Q: What does DFT-PBEsol give for TiSi3C4 (P-4m2) (+1% biaxial strain in the (001) plane)?
A: The bulk modulus is 196 GPa.